BaAu4As3 in P4/mmm, #123
functional: r2SCAN
absorption of a small sphere in water (400 to 700 nm): 17 μm²/μm³
absorption of a small sphere in water (700 to 1350 nm): 6.3 μm²/μm³

Ta2Co3Au2 in R-3m, #166
functional: r2SCAN
absorption of a small sphere in water (400 to 700 nm): 11 μm²/μm³
absorption of a small sphere in water (700 to 1350 nm): 4.1 μm²/μm³

Hf2Zn2In in P4/mbm, #127
functional: r2SCAN
absorption of a small sphere in water (400 to 700 nm): 14 μm²/μm³
absorption of a small sphere in water (700 to 1350 nm): 4.8 μm²/μm³

MnRh4Ga5 in P4/mmm, #123
functional: r2SCAN
absorption of a small sphere in water (400 to 700 nm): 16 μm²/μm³
absorption of a small sphere in water (700 to 1350 nm): 5.9 μm²/μm³

Sc3CuZn2 in P4/mmm, #123
functional: r2SCAN
absorption of a small sphere in water (400 to 700 nm): 19 μm²/μm³
absorption of a small sphere in water (700 to 1350 nm): 9.7 μm²/μm³

Sr2AuZn4Al3 in P-4m2, #115
functional: r2SCAN
absorption of a small sphere in water (400 to 700 nm): 21 μm²/μm³
absorption of a small sphere in water (700 to 1350 nm): 5.0 μm²/μm³

La3RuCu in C2/m, #12
functional: r2SCAN
absorption of a small sphere in water (400 to 700 nm): 14 μm²/μm³
absorption of a small sphere in water (700 to 1350 nm): 4.4 μm²/μm³

Ti5C3As2 in R-3m
functional: r2SCAN
absorption of a small sphere in water (400 to 700 nm): 14 μm²/μm³
absorption of a small sphere in water (700 to 1350 nm): 5.3 μm²/μm³